Computed values

At the HSE06 ΔSCF on r2SCAN+rVV10 geometries level, a surface Hf atom (bonded to 4 O and 2 F, and to Cl of the adsorbate; 1.0 Å below the adsorbate-free surface's top heavy atom; Hf-O 1.93 to 2.24 Å, Hf-F 2.09 to 2.12 Å, Hf-adsorbate Cl 2.97 Å) beside intact adsorbed AlCl3 on fluorinated monoclinic HfO2(001) surface with 7.6 bridging F atoms per nm² (θ = 0.95 nm⁻²) (remark: its lab check passed, but had no case like this; one of several forms of this termination; the surface is metastable, as it has a lower form; less sure for a transition metal in a compound) shows an E_B(Hf 4f7/2) − E_B(substrate Hf 4f7/2) of 0.20 eV.